an isolated pair of neutral Te and I atoms (lowest electronic state found, positive if the I end is positive) was studied in scalar-relativistic r²SCAN, where its dipole moment (2.4 Å apart) equals 0.34 D.
The Al vacancy at the threading edge (a-type) dislocation in AlN (aluminum nitride) [P63mc] (Burgers vector 1/3⟨11-20⟩, line along [0001], glide plane (1-100), core structure: 4 ring, one defect per 10.0 Å of line) was studied in r²SCAN, where its distance of its best site from the core's centre (charge -1) equals 1.9 Å and its excess Voronoi volume of its best site in the clean core (charge -1) equals -0.8 %.
Within r²SCAN+rVV10//rev-vdW-DF2, SiFI2(a) → SiFI(a) + I(a) on the Si-terminated (111) face of CoSi2 (remark: the same calculation in rev-vdW-DF2 missed its lab check; the top lies below the separated reactants or products) is found to have an activation barrier from the adsorbed reactant of -0.07 eV.
Within PBEsol + Boltzmann transport with a constant relaxation time, ZrAs2 (zirconium arsenide) [Pnma] (r2SCAN structure, axes b < a < c) (remark: the same calculation in r2SCAN missed its lab check on Hall coefficients for a constant mean free path; the mean Hall coefficient's sign depends on the scattering that is assumed; so anisotropic that a polycrystal's value can lie far from the mean) is found to have an ordinary weak-field Hall coefficient at 295 K (negative if electron-like) (field along a) of 44.1 ×10⁻¹⁰ m³/C, an ordinary weak-field Hall coefficient at 295 K (negative if electron-like) (field along b) of -47.0 ×10⁻¹⁰ m³/C, an ordinary weak-field Hall coefficient at 295 K (negative if electron-like) (field along c) of 9.29 ×10⁻¹⁰ m³/C and an ordinary weak-field Hall coefficient at 295 K (negative if electron-like) (averaged over directions) of 2.12 ×10⁻¹⁰ m³/C.
the gas-phase reaction BCl2(iPr-amd) → BCl2 + iPr-amd (iPr-amd: N,N'-diisopropylacetamidinato) was studied in r²SCAN-D4//PBE0-D3(BJ) (remark: not checked against measurements), where its bond dissociation enthalpy at 298 K equals 484.7 kJ/mol.
An O atom (neighbours Ga at 1.89 Å (which has 4 O), Zn at 2.04 Å (4 O), In at 2.13 Å (6 O), In at 2.44 Å (6 O)) in amorphous In-Ga-Zn oxide (In:Ga:Zn = 5:1:6) (defect-free, quenched sample 1, 1 eV broadening, energy scale calibrated to ZnO's measured peak) was studied in r²SCAN with half a core hole (remark: not checked against measurements; a learned potential made the glass), where its peak cross-section of the O K-edge absorption (1st of 2 peaks) equals 1.02 Mb and its peak cross-section of the O K-edge absorption (2nd of 2 peaks) equals 1.10 Mb.
An In atom (bonded to 6 O at 2.07 to 2.62 Å) in low-density non-crystalline InGaZnO4 (mass density 4.75 g/cm³) (defect-free, quenched sample 5) was studied in HSE06 on r²SCAN geometries (remark: such values missed their lab check, which had only other elements; a learned potential made the glass), where its quadrupole coupling C_Q of ¹¹⁵In equals 377 MHz.
Within r²SCAN+rVV10//rev-vdW-DF2, SiCl adsorbed on silicon-terminated C54-TiSi2(111) after deposition of 17.6 at./nm² of silicon (1.36 nm² cell) (remark: the same calculation in rev-vdW-DF2 missed its lab check on clean surfaces; the surface itself rearranges; the layer rearranges into a lower form than its reference; an adsorbed state may be short-lived; the layer has a lower arrangement that the search missed; the search may have missed a lower arrangement of the layer) is found to have a formation energy (against SiH4(g), HCl(g) and H2(g)) of -1.25 eV and a change in adsorption energy from the clean surface (positive if weaker) of -0.34 eV.
the reaction Ru(dmbd)(CO)3* + O* → Ru(CO)3* + CH3C(CH2)C(CH2)(CH3)O* on Ru(0001) precovered with 5.0 O per nm² (1.59 nm² cell, dmbd: 2,3-dimethylbutadiene) was studied in harmonic transition-state theory on RPBE//rev-vdW-DF2 (remark: only an estimate, as no saddle converged; may be too fast, as any rise to the separated fragments isn't counted), where its log10 of the forward rate constant in s⁻¹ (200 °C, per site at unit coverages) equals -19.8, its log10 of the forward rate constant in s⁻¹ (300 °C, per site at unit coverages) equals -13.5 and its log10 of the forward rate constant in s⁻¹ (400 °C, per site at unit coverages) equals -9.1.
Within r²SCAN, Al-doped 4H-SiC (P6₃mc, 1.3×10²¹ cm⁻³, 2.78% of Si sites substituted) (periodic array of neutral dopants, site beside 4 C (hexagonal), at the undoped r2SCAN lattice, site symmetry 3m, no spin-orbit coupling) (remark: the same calculation in HSE06 missed its lab check; another form is close in energy, and other methods may prefer it) is found to have an optical effective mass of the holes of 1.17 m_e and a unscreened plasma energy of 1.26 eV.
Al-doped tetragonal (P42/nmc) HfO2 with Al on 6.25% of cation sites and compensating vacancies on 1.56% of O sites (clamped to the polar phase's (111) plane at 0% biaxial strain, in its own lowest orientation, one quasi-random Hf30Al2O63 cell) was studied in r²SCAN+rVV10 (remark: the tetragonal cell is distorted, and is tetragonal only on average), where its mean Born effective charge of Al equals 3.09 e, its mean Born effective charge of Hf equals 5.17 e and its mean Born effective charge of O equals -2.56 e.
An O atom (bonded to 1 In and 2 Ga; 2.86 Å from the defect) at an O vacancy holding one H (charge +1; as H on metal; the missing O was bonded to 2 In, 1 Ga and 1 Zn; nearest metals Ga at 1.8 Å, In at 2.1 Å, Zn at 2.5 Å, In at 2.5 Å and In at 3.6 Å) in amorphous multicomponent oxide with In, Ga and Zn cations in a mole ratio of 2:3:1 was studied in LAK on r²SCAN geometries (remark: such values missed their lab check; a learned potential made the glass), where its quadrupole coupling C_Q of ¹⁷O equals 4.08 MHz.
Within ωB97X-D3(BJ), gaseous AlCl3(SMe2)⁻ (doublet, in loosely held pieces, anion of: trichloro(dimethyl sulfide)aluminium) is found to have a Hirshfeld charge on the Al atom of 0.32 e, a least positive Hirshfeld charge on one Cl atom of -0.33 e, a most positive Hirshfeld charge on one Cl atom of -0.31 e, a Hirshfeld spin population on the Al atom of 0.00 and a Hirshfeld spin population on each Cl atom of 0.00.
Within scalar-relativistic ωB97M-V, the Rb + Mo system (two neutral atoms in free space) (lowest electronic state found, relative to the separate atoms) (remark: not checked against measurements) is found to have an interaction energy (2.4 Å apart) of 0.732 eV, an interaction energy (2.6 Å apart) of 0.015 eV, an interaction energy (2.8 Å apart) of -0.435 eV and an interaction energy (3 Å apart) of -0.701 eV.
Within ωB97X-D3(BJ), gaseous CrOBr2⁻ (quartet, anion of: dibromooxochromium) is found to have a Cr-O distance of 1.601 Å, a Cr-Br distance (center to ligand) of 2.421 Å, a Br-Cr-Br angle of 121 degrees, a smallest Br-Cr-O angle of 119 degrees and a largest Br-Cr-O angle of 120 degrees.
Within HSE06 on r²SCAN geometries, a Zn atom (bonded to 4 O; 3.39 Å from the defect) at an O vacancy holding one H (charge +1; as H on metal; the missing O was bonded to 1 In, 1 Ga and 2 Zn; nearest metals Zn at 1.6 Å, In at 2.0 Å, Ga at 2.5 Å, Zn at 3.1 Å and Zn at 3.3 Å) in amorphous multicomponent oxide with In, Ga and Zn cations in a mole ratio of 1:1:2 (remark: such values missed their lab check; a learned potential made the glass; includes a lasting rearrangement of the glass) is found to have a quadrupole coupling C_Q of ⁶⁷Zn of 25.5 MHz.
F at the coincidence interface of Cu(111) with Ru(0001) (one solute atom per 0.72 nm², matched at 13:12 surface cells, rotated by 16.1°, Ru strained by -2.7% and -2.7%) was studied in RPBE (remark: the same calculation in r2SCAN missed its lab check; an idealized interface, with no sites tried inside the Ru; the conductor would break within itself first), where its Rice-Wang change in the work of separation per solute atom (negative if embrittling) (solute on the Cu fracture surface) equals -1.81 eV.
Within r²SCAN, the point defect P(In) in bixbyite In2O3 (charge +2, C2 symmetry, local vibrational mode: the 4th highest of 4, mostly of atoms other than the defect's P) is found to have a share of the mode's kinetic energy (on an O 1.59 Å from the defect's P, the higher in share of 2 such) of 0.26, a share of the mode's kinetic energy (on an O 1.56 Å from the defect's P, the higher in share of 2 such) of 0.25, a share of the mode's kinetic energy (on an O 1.56 Å from the defect's P, the lower in share of 2 such) of 0.25 and a share of the mode's kinetic energy (on an O 1.59 Å from the defect's P, the lower in share of 2 such) of 0.25.
Within transition-state theory on optB88-vdW//r²SCAN+rVV10 (no better than guessing on published processes), the initial uptake of tricarbonyl(2,3-dimethylbutadiene)ruthenium after the inhibitor bis(dimethylamino)dimethylsilane (100 Pa; a full layer wherever it stays) on adsorbate-free TiN(100) versus a-Si3N4 with coverages of 4.3 NH2 nm⁻² and 4.3 NH nm⁻² (precursor at 10 Pa) (remark: r2SCAN+rVV10 missed its lab check on sticking probabilities; first steps on ideal surfaces, not a film's selectivity; one patch of a glass that a learned potential made; the slab has a lower form; this approach missed its lab check on selectivity; uptake on TiN(100) is rough) is found to have a log10 of the uptake rate on TiN(100) over that on Si3N4 (150 °C) of -5.5, a log10 of the uptake rate on TiN(100) over that on Si3N4 (250 °C) of -5.0 and a log10 of the uptake rate on TiN(100) over that on Si3N4 (350 °C) of 10.6.
Within detailed balance with unit sticking on r²SCAN+rVV10//rev-vdW-DF2, SiBr3CH3/W(110) (remark: the same calculation in rev-vdW-DF2 missed its lab check on binding energies) is found to have a log10 of the desorption rate constant in s⁻¹ (200 °C) of 5.7, a log10 of the desorption rate constant in s⁻¹ (300 °C) of 7.5 and a log10 of the desorption rate constant in s⁻¹ (400 °C) of 8.8.
the gas-phase ion-pair formation e⁻ + FeCp(OH) → FeCp⁺ + OH⁻ + e⁻ was studied in r²SCAN-D4//ωB97X-D3(BJ) (remark: not checked against measurements), where its thermochemical threshold energy at 0 K equals 9.51 eV.
Within optB88-vdW//rev-vdW-DF2, Al(CH3CH(CH3)O)Cl* dissociation to AlCl* + CH3CH(CH3)O* on γ-TiAl(110) (Al-terminated) (remark: the same calculation in rev-vdW-DF2 missed its lab check) is found to have an activation barrier from the adsorbed reactant of 0.63 eV.
3R-stacked bilayer WSe2 (AbA BcB) (at +4% biaxial strain, sites lettered from the bottom, anions in capitals) was studied in rev-vdW-DF2 (remark: not checked against measurements), where its theoretical band gap equals 0.7 eV.
Within ωB97X-D3(BJ), a ligand-transfer intermediate in the gas-phase reaction ZrF4 + AlH3 → ZrHF3 + AlH2F (singlet, with both the old and the new bonds) is found to have a Zr-F distance (bond that the reaction breaks) of 2.14 Å, a Zr-F Mayer bond order (bond that the reaction breaks) of 0.38, a Al-H distance (bond that the reaction breaks) of 1.72 Å, a Al-H Mayer bond order (bond that the reaction breaks) of 0.49, a Zr-H distance (bond that the reaction forms) of 2.02 Å and a Zr-H Mayer bond order (bond that the reaction forms) of 0.46.
Within RPBE on r²SCAN geometries, silver diffusion by exchange with a vacancy in Ti2AlC (titanium aluminum carbide) [P63/mmc] (on Al's site, paired with a vacancy of Al) (remark: not checked against measurements; activation energies built on it missed their lab check) is found to have a migration barrier (within the (001) plane) of 0.83 eV and a top of the highest hop in which the guest moves (above the lowest guest-vacancy pair) of 0.33 eV.
the gas-phase reaction SiMe4 + H2O → SiMe3(OH) + CH4 was studied in ωB97M-V//PBE0-D3(BJ) (remark: not checked against measurements; the barrier from the reactants' complex may be much higher), where its activation enthalpy at 298 K (one step, from separated reactants) equals 196.9 kJ/mol, its Gibbs energy of activation at 298 K and 1 bar (one step, from separated reactants) equals 238 kJ/mol, its Gibbs energy of activation at 500 K and 1 bar (one step, from separated reactants) equals 266 kJ/mol and its Gibbs energy of activation at 700 K and 1 bar (one step, from separated reactants) equals 295 kJ/mol.
Within transition-state theory on rev-vdW-DF2//r²SCAN+rVV10, the reaction SiMe2Cl2 → SiMe2Cl* + Cl* (SiMe2Cl2 = dichlorodimethylsilane) on bare (100) face of TiN (1.16 nm² cell, gas at 10 Pa) (remark: this method missed its lab check on sticking probabilities; a lower path may exist) is found to have a Arrhenius activation energy of the reaction from the adsorbed state (250 °C) of 0.20 eV, a log10 of the rate constant of the reaction from the adsorbed state in s⁻¹ (250 °C) of 10.9, a log10 of the reverse rate constant in s⁻¹ (250 °C) of 9.4 and a log10 of the forward rate per site in s⁻¹, ignoring the reverse reaction (250 °C) of 4.3.
Glide on (111) with slip vector 1/2[1-10] in BAs [F-43m] (in the shuffle set, under 2% tensile biaxial strain in the plane) was studied in r²SCAN, where its slip vector length equals 3.451 Å.
Within DD-PBE0 on HSE06 geometries, the point defect N(O) in C-type Y2O3 (charge 0, spin 1/2, about C1 symmetry, nucleus: N with 4 Y at 2.29 to 2.42 Å, part of the defect and with the most spin) is found to have an isotropic ¹⁴N hyperfine coupling a of 12.3 MHz, an axial ¹⁴N hyperfine coupling b (A∥ = a + 2b) of 36.0 MHz, a quadrupole coupling eQVzz/h of ¹⁴N of 6.57 MHz and a net spin on the atom (in its Voronoi cell) of 0.866 electrons.
The reaction PH3(g) → PH2* + H* (dissociative adsorption; PH2 goes to the Si atom and H to the Ge atom) at two bonded surface atoms (bare Si and bare Ge) on otherwise H-covered Si(110) (1.25 nm² cell) was studied in HSE06-D3(BJ)//r²SCAN+rVV10 (remark: r2SCAN+rVV10 missed its lab check on barriers), where its activation barrier (from the adsorbed state) equals 0.82 eV, its transition-state energy (relative to the separated reactants) equals -0.42 eV and its reverse barrier equals 1.68 eV.
Within optB88-vdW//r²SCAN+rVV10, the reaction O-H* + Ta(NMe2)5 → O-Ta(NMe2)4* + HNMe2 (Ta(NMe2)5 = pentakis(dimethylamido)tantalum) at a full inhibitor layer of acetic acid (bound by AcOH + OH* → C2H3O2* + H2O; 3.4 per nm²), less one molecule per cell, on amorphous SiO2 surface with an OH density of 4.1 nm⁻² (1.45 nm² cell) (remark: not checked against measurements; from a constrained structure, not a true saddle; one patch of a glass that a learned potential made; the slab has a lower form) is found to have a transition-state energy (relative to the separated reactants) of -0.90 eV, an activation barrier (from the adsorbed state) of 0.23 eV and a shift of the transition-state energy by the inhibitor (inhibited less uninhibited surface, each at its best site) of 0.56 eV.
the gas-phase dissociative electron attachment e⁻ + NbEtF4 → NbEtF3⁻ + F was studied in PBE0-D3(BJ)//ωB97X-D3(BJ) (remark: not checked against measurements; a ground state's spin is unsure), where its thermochemical threshold energy at 0 K equals 4.46 eV.